DFT results

At the r2SCAN+SOC level, tetragonal ordered Hf₀.₅Zr₀.₅Cu [P4mm, No. 99] shows a volume of 17.0 A^3/atom.
According to r2SCAN, orthorhombic Be₄CdSSe₄ [Imm2, No. 44] has a volume of 18.6 A^3/atom.
At the PBEsol+D3 level, orthorhombic Al₃NP₂ [Imm2, No. 44] (P = 5 GPa) shows a volume of 15.8 A^3/atom.
At the PBEsol level, LaYMo2N6 [Pm] shows a volume of 15.8 A^3/atom.
At the MS-B86bl level, AgMgCuSe2 [P2/c] shows a volume of 22.9 A^3/atom.
At the MACE-MPA-0 (machine-learned potential) level, monoclinic ordered In₀.₅Al₁.₅NAs [Cm, No. 8] shows a volume of 17.4 A^3/atom.
At the r2SCAN level, orthorhombic ordered Cs₀.₅Rb₀.₅AuO₂ [Amm2, No. 38] (P = 1 GPa) shows a volume of 22.2 A^3/atom.
According to SevenNet-0+D3(BJ) (machine-learned potential), trigonal BaMg₅P₄ [P-3m1, No. 164] has a volume of 21.5 A^3/atom.